SiHI2 on the Ni-terminated (100) surface of δ-Ni2Si (axes b < a < c) bearing 2.9 CH2CHCH2 species per nm², 1.05 nm² cell by rev-vdW-DF2 (remark: this method missed its lab check on clean surfaces; the layer rearranges into a higher form than its reference, and a lower one may exist; an adsorbed state may be short-lived) => change in adsorption energy from the clean surface (positive if weaker) 1.05 eV
a-InGaZnO (In:Ga:Zn = 1:3:2), O atom (bonded to 1 In and 2 Zn at 1.88 to 2.07 Å), defect-free, quenched sample 8 by r²SCAN (remark: such values missed their lab check; a learned potential made the glass) => quadrupole coupling C_Q of ¹⁷O 5.43 MHz, field-gradient asymmetry η 0.51
InP (space group F-43m), C on In's site at the In core of the 90° Shockley partial, Burgers vector 1/6⟨112⟩, line along ⟨110⟩, glide plane (111), core structure: glide set, with the double-period reconstruction, one defect per 16.7 Å of line by HSE06 on r2SCAN geometries (remark: the same calculation in r2SCAN missed its lab check in Si; the core shifts or is rebuilt, so it depends on the defects' spacing; includes the potential of a charged line, which depends on the cell) => binding energy to the dislocation (positive if they attract, Fermi level 0.82 eV above the valence band) 1.58 eV, binding energy to the dislocation (positive if they attract, Fermi level 1.35 eV above the valence band) 1.48 eV
beta-Si3N4 (space group P63/m), B on Si's site next to O on N's site, on the N site with 3 Si neighbours at a mean 1.74 Å, net spin 1 μB at charge -1 and 0 μB at charge -2, in a metastable form at charge -2 by HSE (remark: one charge is never the lowest (negative U); the pair isn't bound at some charges) => transition level above valence band (-1/-2) 5.24 eV, transition level below conduction band (-1/-2) 0.53 eV
the reaction MoO2F2(g) + 1/3 CH3CH(CH3)OH(g) → Mo(s) + CO2(g) + 1/3 H2O(g) + 2 HF(g) by r2SCAN+rVV10//rev-vdW-DF2 (remark: this method missed its lab check, putting depositions too far uphill) => electronic reaction energy 1.77 eV, reaction free energy with each gas at 1 bar (200 °C) 0.51 eV, reaction free energy with each gas at 1 bar (300 °C) 0.26 eV, reaction free energy with each gas at 1 bar (400 °C) 0.01 eV
cubic BN (boron nitride) (space group #216), nitrogen-site vacancy (VN), net spin 0 μB at charge +1 and 1 μB at charge 0 by DD-r2SCAN (remark: such values missed their lab check) => relaxation energy (charge +1, from the geometry of charge 0) 1.11 eV, Huang Rhys factor (charge +1, from the geometry of charge 0) 13, effective phonon energy (charge +1, along the +1/0 configuration coordinate) 81 meV, relaxation energy (charge 0, from the geometry of charge +1) 0.71 eV, Huang Rhys factor (charge 0, from the geometry of charge +1) 9.0, effective phonon energy (charge 0, along the +1/0 configuration coordinate) 70 meV
oxygen vacancy near the interface of (110)-oriented In0.5Ga0.5As with Al2O3, 2.3 Å into the amorphous Al2O3 from interface 1, the upper (110) face of In0.5Ga0.5As against Al2O3, total charge +1, reaction: H in the O vacancy → the vacancy + H on a nearby anion by HISS (remark: one path at one site in one model; not checked against measurements) => forward barrier 2.32 eV, reverse barrier 1.18 eV, reaction energy (final less initial state) 1.14 eV
cristobalite-like germanium diselenide (space group #122), interstitial arsenic (As(i)) by DD-RSH-CAM (remark: this charge state isn't settled) => distance from the As atom to its nearest neighbour, Se (charge +3) 2.63 Å, distance from the As atom to its nearest neighbour, Se (charge +2) 2.60 Å, distance from the As atom to its nearest neighbour, Se (charge +1) 2.38 Å
the gas-phase dissociation Pt(CO)3(NMe3)⁺ → Pt(CO)3⁺ + NMe3 by ωB97M-V//ωB97X-D3(BJ) (remark: not checked against measurements) => dissociation energy at 0 K 1.59 eV
GaN (gallium(III) nitride), substitutional scandium on the gallium site neighboring substitutional manganese on the gallium site (ScGa–MnGa), charge +1, spin 3/2, about Cs symmetry, nucleus: Sc with 4 N at 2.04 to 2.12 Å, part of the defect, 3.16 Å from the atom with the most spin by HSE (remark: transition-metal guests' couplings missed their lab check) => principal ⁴⁵Sc hyperfine value (smallest in size) 1.05 MHz, principal ⁴⁵Sc hyperfine value (middle in size) 2.28 MHz, principal ⁴⁵Sc hyperfine value (largest in size) 3.70 MHz, core-polarization part of the isotropic ⁴⁵Sc hyperfine coupling -0.33 MHz
a 6-atom Re cluster on bare rutile TiO2(110), lowest form found, unreacted with the surface by GGA-PBEsol (remark: the same calculation in r2SCAN+rVV10 missed its lab check; rests on an intact structure that is metastable against reacting with the surface; a cluster reacted with the surface in this method; depends on the slab's thickness) => binding energy per atom against isolated adatoms (positive if bound) 2.59 eV, energy to detach one atom as an isolated adatom 3.29 eV, energy to split into adsorbed clusters of 4 and 2 atoms 3.65 eV
[TaO(C2O4)(OH)3]²⁻(aq), distorted octahedral, singlet, ligand bound by 2 carboxyl O; ligand, in any protonation state: oxalate by B3LYP-D4/C-PCM with no outer waters => shortest bond length from Ta to the ligand's carboxyl O 2.177 Å, longest bond length from Ta to the ligand's carboxyl O 2.301 Å, bond length from Ta to oxo 1.788 Å, shortest bond length from Ta to hydroxide 1.992 Å, longest bond length from Ta to hydroxide 1.999 Å